Calculated properties

At the HSE06 level, Co_Si in zincblende GeSi (space group #216) (ordered alloy, 0 charge state, total spin 1/2, near-C3v symmetry) (remark: may be spin-contaminated) shows a combined contribution of all cobalt atoms to the net spin magnetisation of 2.09 electrons, a combined contribution of all germanium atoms to the net spin magnetisation of -0.76 electrons and a combined contribution of all silicon atoms to the net spin magnetisation of -0.33 electrons.